First-principles data

Task: estimate the PET-OMat-S (machine-learned potential) result for In$_4$Au$_2$Ni (R$\bar{3}$m, no. 166).
Answer: mean atomic volume 22 Å³/atom

Task: estimate the SevenNet-0 (machine-learned potential) result for Ba$_3$As$_3$P$_3$N$_8$O$_6$ (P1, no. 1).
Answer: incompressibility 67 GPa

Q: What does DFT-PBEsol give for CaAl2O4 (P21/m) (+1.6% biaxial strain in the (001) plane)?
A: The elastic strain energy is 6.227 meV atom⁻¹ and the mean in-plane stress (negative in compression) is 5.895 GPa.

Task: estimate the DFT (LDA) result for MnAs2 (Pnnm).
Answer: total magnetic moment per atom 0.3 Bohr magnetons per atom

Q: What does vdW-DF-cx give for WHfS$_2$Se$_2$ (C2/m, no. 12)?
A: The DOS near E$_F$ (about ±0.2 eV) is 0.559 states/eV per atom.

Q: What does DFT (r2SCAN) give for Ba$_4$PI$_4$Br (C2/m, no. 12)?
A: The static ε$_r$ is 8.

Q: What does DFT-PBEsol give for yttrium(III) nitride (P6$_3$/mmc, no. 194)?
A: The E$_{form}$ is -1.8 eV per atom.
Experimentally, YN (Fm-3m) has a formation enthalpy of -71 kcal/mol (298 K).

Q: What does PET-OMat-S (machine-learned potential) give for CuRhCa$_2$N (P4/mmm, no. 123)?
A: The Voigt–Reuss–Hill shear modulus is 40.98 GPa, the Young's modulus (Voigt–Reuss–Hill average) is 103.9 GPa, the c$_{11}$ is 120.7 GPa, the c$_{12}$ is 19.25 GPa, the c$_{13}$ is 38.22 GPa and the c$_{33}$ is 307.6 GPa.